Calculated properties

r²SCAN gives PdCd2Ga (space group P63/mmc) a Ga 4p orbital occupancy per atom of 2.8 and a barycentre of the filled part of the Ga 4p band referenced to the Fermi energy of -3.15 eV.

r²SCAN gives LaPd4S2 (space group P4_2/mnm, tetragonal) a La 5d orbital occupancy per atom of 2.0, a barycentre of the filled part of the La 5d band referenced to the Fermi energy of -3.63 eV, a La 4f orbital occupancy per atom of 0.2, a barycentre of the filled part of the La 4f band referenced to the Fermi energy of -2.07 eV, a Pd 4d orbital occupancy per atom of 9.3 and a barycentre of the filled part of the Pd 4d band referenced to the Fermi energy of -2.82 eV.